[r²SCAN ΔSCF on r²SCAN+rVV10 geometries] surface-hydroxylated (0001) α-Al2O3 (areal density of bridging OH = 15.3 nm⁻²), C atom (in C13H17HfO; bonded to H and 2 C; one of 3 alike) of the adsorbed product of the step O-H* + Hf(MeCp)2Me(OMe) → O-Hf(MeCp)2(OMe)* + CH4, coverage 0.73 per nm² (remark: its lab check passed, but had no case like this; the product may have lower forms): C 1s binding energy (referenced to the vacuum level of the adsorbate-free surface, calibrated to one measured line) = 287.12 eV
[HSE06 on r²SCAN geometries] amorphous In-Ga-Zn oxide (In:Ga:Zn = 1:3:2), O atom (bonded to 1 In and 2 Zn; 3.90 Å from the defect) at interstitial H (charge +1; as a hydroxyl; nearest metals Zn at 2.5 Å, In at 2.7 Å, Zn at 2.8 Å, Ga at 3.0 Å and Zn at 3.0 Å) (remark: such values missed their lab check; a learned potential made the glass): ¹⁷O quadrupole coupling C_Q (eQV_zz/h) = 5.59 MHz
[HSE06 on r²SCAN geometries] amorphous Ga-Zn oxide (Ga:Zn = 2:1), O atom (bonded to 3 Ga; 3.52 Å from the defect) at an O vacancy holding one H (charge -1; as H on metal; the missing O was bonded to 2 Ga and 1 Zn; nearest metals Ga at 1.3 Å, Ga at 2.0 Å, Zn at 2.1 Å, Ga at 3.1 Å and Ga at 3.3 Å) (remark: such values missed their lab check; a learned potential made the glass; metals trap two of the electrons, and in HSE06 such forms are almost never as stable as charge +1): ¹⁷O quadrupole coupling C_Q (eQV_zz/h) = 5.59 MHz
[HSE06 on r²SCAN geometries] amorphous InGaZnO4 of low density (4.75 g/cm³), O atom (bonded to 1 In, 1 Ga and 1 Zn; 2.63 Å from the defect) at an O vacancy holding two H (charge +2; as one H on metal and a hydroxyl; the missing O was bonded to 2 In and 1 Ga; nearest metals Ga at 1.7 Å, In at 2.0 Å, In at 2.3 Å, In at 3.6 Å and Zn at 4.6 Å) (remark: such values missed their lab check; a learned potential made the glass): ¹⁷O quadrupole coupling C_Q (eQV_zz/h) = -3.83 MHz
[ωB97M-V//ωB97X-D3(BJ)] bond cleavage in isolated NiCl⁻ to give Ni + Cl⁻ (remark: not checked against measurements; the double hybrid and the other functionals disagree; a ground state's spin is unsure): ΔE of dissociation at 0 K = 1.76 eV
[r2SCAN] zincblende indium(III) phosphide (#216), Ir incorporated on the In sublattice (Ir_In), net spin 0 μB at charge +2 and 1 μB at charge +1 (remark: this method missed its lab check): E(+2/+1) - E_VBM = 0.19 eV, E_CBM - E(+2/+1) = 0.84 eV
[PBE0-D3(BJ)//ωB97X-D3(BJ)] electron-induced dipolar dissociation of gaseous IF4 into F⁻ and IF3⁺ (remark: not checked against measurements): thermochemical onset at 0 K = 9.72 eV
[r²SCAN+rVV10] free-standing (11-20) film of 4 cation layers cut from hexagonal (P-3m1) La2O3, indexed on a 3.9 × 3.9 × 6.1 Å cell, bare (remark: the same calculation in HSE06 missed its lab check; the k-mesh can miss a band edge): average bulk-referenced IP of the two surfaces = 4.30 eV
[rev-vdW-DF2] SiH3N(C(CH3)(NCH(CH3)2))(CH(CH3)2) adsorbed on the Si-terminated NiSi2(111) surface: adsorption zero-point energy difference, adsorbed minus free state = 0 eV, total net Bader charge summed over the adsorbate atoms = -0.05 e, adsorbate-induced work function change, one adsorbate per 1.54 nm² = -0.29 eV, ω_max of the adsorbate (harmonic) = 3033 1/cm
[PBEsol ΔSCF on HSE06 geometries] nitrided SiO2 on Si0.75Ge0.25(110) strained to Si, N atom (bonded to 3 Si at 1.73 to 1.74 Å; 2.7 Å into the amorphous SiO2 from the interface) in a stack (remark: atoms' shifts narrowly missed their lab check; one small model of the interface): energy separation between the N 1s core level and the Si0.75Ge0.25 VBM, after calibration to one experimental XPS peak = 398.36 eV
[one-shot HSE06 on r²SCAN+rVV10 orbitals and geometries] T-phase (P42/nmc) HfO2 (001) film with 6 layers of metal ions and vacuum on both sides, indexed on a 3.6 × 3.6 × 5.2 Å cell, with 2 × (O added as a peroxide) on each face per 25 Å² cell (remark: not checked against measurements; it may have no barrier to the lower form; only metastable; the k-mesh can miss a band edge): ionization energy of the surface with the higher vacuum level = 8.67 eV, ionization energy (IE) on the side with the lower vacuum energy = 7.13 eV, electron affinity referenced to the higher of the slab's two vacuum levels = 4.49 eV, depth of the conduction band minimum below the lower of the two surface vacuum levels = 2.95 eV, calculated E_gap (counting any surface states) = 4.18 eV
[r2SCAN] near-interface Al_Ga plus H in an a-Al2O3/a-InGa3Zn2O8 stack, 0.3 Å into the amorphous InGa3Zn2O8 from interface 1 (remark: one site in one model; not checked against measurements): energy gain on capture of a free H atom (positive if bound), Fermi level at the a-InGa3Zn2O8 valence band maximum = 4.69 eV, H binding energy with EF at midgap of a-InGa3Zn2O8 (free-atom reference, positive = bound) = 3.84 eV, binding energy with respect to atomic H (positive = exothermic binding) at EF = EC of amorphous InGa3Zn2O8 = 2.98 eV
[HSE06-D3(BJ)//r²SCAN+rVV10] a-Si2N2O slab carrying 1.7 NH2, 3.4 OH and 3.4 NH per nm² of surface, etch step (*NH)2(*O)Si(OH) + HF(g) + H2O(g) → (*NH)(*O)SiF(OH) + *NH2 + H2O(g) (HF breaking the Si-N back bond, with H2O as the proton's relay), at the Si that starts bonded to O at 1.62, O at 1.66, N at 1.70 and N at 1.73 Å, whose 1.73 Å bond breaks, 1.18 nm² cell (remark: r2SCAN+rVV10 missed its lab check on barriers; its edge-sharing tetrahedra may be unusually reactive; one patch of a glass that a learned potential made; one site of one small amorphous model; the surface is metastable, as it has a lower form): activation energy Ea with respect to the adsorbed reactant state = 1.16 eV, transition-state energy relative to the separated reactants = -0.17 eV, Ea,rev (from adsorbed products) = 1.53 eV
[r²SCAN-D4//ωB97X-D3(BJ)] gas-phase dissociative electron attachment e⁻ + GeMe3Br → GeMe3⁻ + Br (remark: not checked against measurements): thermochemical onset at 0 K = 2.73 eV
[vdW-DF2] H2S on the bare iridium (111) surface, coverage 0.98 per nm², reacted: split into S (on Ir) and 2 × H (on Ir), 2 S-H bonds opened (remark: the same calculation in r2SCAN+rVV10 missed its lab check; other products may be lower): E_ads for reactive adsorption from the gas phase (negative if exothermic) = -1.71 eV
[HSE06 ΔSCF on r²SCAN geometries] amorphous In-Ga-Zn-O (In:Ga:Zn = 2:1:1), O atom (of a hydroxyl; neighbours Ga at 2.03 Å (which has 5 O), In at 2.30 Å (4 O); H at 0.980 Å; 0.98 Å from the defect) at interstitial H (charge -1; as a hydroxyl; nearest metals Ga at 2.4 Å, Ga at 2.7 Å, In at 2.7 Å, Ga at 2.8 Å and Ga at 3.1 Å) (remark: a learned potential made the glass; the structure isn't a minimum in HSE06; it may ionize in a larger cell; metals trap two of the electrons, and in HSE06 such forms are almost never as stable as charge +1; without the cell's charged background, about 0.2 eV higher per unit of positive charge): EB(O 1s) − ⟨EB(O 1s, defect-free film)⟩ = 1.11 eV
[ωB97M-V//ωB97X-D3(BJ)] Si⁻ production from gas-phase SiBr by electron attachment with Br atom loss (remark: not checked against measurements): thermochemical onset at 0 K = 2.45 eV
[scalar-relativistic MP2] free pair of neutral lithium and niobium atoms, lowest electronic state found, relative to the separate atoms (remark: not checked against measurements): energy relative to the separated atoms at R = 0.8 Å = 67.11 eV, energy relative to the separated atoms at R = 0.9 Å = 42.99 eV, energy relative to the separated atoms at R = 1 Å = 27.50 eV, energy relative to the separated atoms at R = 1.1 Å = 17.61 eV, energy relative to the separated atoms at R = 1.2 Å = 11.39 eV, energy relative to the separated atoms at R = 1.3 Å = 7.554 eV
[optB88-vdW//rev-vdW-DF2] CF3CO* → CF3* + CO* on Rh(111) precovered with 4.0 I atoms/nm², 1.01 nm² cell (remark: the same calculation in rev-vdW-DF2 missed its lab check on clean surfaces' barriers): reaction barrier measured from the adsorbed reactant = 1.48 eV, Ea,rev (from separately adsorbed products) = 2.38 eV, ΔEa,app (covered − clean), with gas-phase reference states = 0.17 eV
[PBE0-D3(BJ)] gaseous PtF2 (remark: spin-orbit coupling is treated only roughly): energy of the BS singlet above the triplet = 34.3 kJ mol⁻¹
[PBEsol at r²SCAN's lattice] beta-silicon nitride, P incorporated on the Si sublattice (P_Si), charge +1, Cs symmetry, atom: the defect's P, with 4 N as neighbours: highest local vibrational mode (LVM) frequency with only this atom allowed to move = 633 1/cm
[B3LYP-D4/C-PCM] sixth transition state in the aqueous cleavage of the Si-N bond of Si(NH2)3-NHSiH3 (a cluster model of silicon nitride) by H2SO4, 3 further explicit waters, etchant at 1 mol/L, its parts already together, associative path; at this point: H transfer: Si–N distance to the leaving group = 1.961 Å, imaginary frequency magnitude = 976 1/cm
[HSE06 ΔSCF on r²SCAN+rVV10 geometries] (0001)-oriented 4H-SiC with all top-layer Si atoms capped 1:1 by H, surface Si atom (bonded to 3 C, and to O of the adsorbate; level with the adsorbate-free surface's top heavy atom; one of 2 alike) beside reacted O2 (split into 2 × OH (with H from the slab, on Si)), coverage 1.02 per nm² (remark: other products may be lower): Si 2p3/2 binding energy (referenced to the vacuum level of the adsorbate-free surface, calibrated to one measured line) = 105.94 eV, Si 2p3/2 BE shift from the substrate signal = 0.30 eV
[r²SCAN-D4//ωB97X-D3(BJ)] dissociative ionization of gas-phase RuOCl by electron impact to give RuO⁺ + Cl + 2e⁻ (remark: not checked against measurements; a ground state's spin is unsure): thermochemical onset at 0 K = 12.86 eV